Computed values

## a-InGaZnO4 (low density, 5.53 g/cc), O atom (neighbours Ga at 1.87 Å (which has 4 O), Zn at 1.88 Å (4 O), Ga at 2.07 Å (5 O), Zn at 2.20 Å (4 O)), undefected host, quenched structure no. 2, broadening width 1 eV, energies corrected to reproduce the experimental peak in ZnO
r²SCAN with half a core hole results
remark: not checked against measurements; a learned potential made the glass
peak cross-section of the O K-edge absorption (1st of 2 peaks): 1.43 Mb
peak cross-section of the O K-edge absorption (2nd of 2 peaks): 0.72 Mb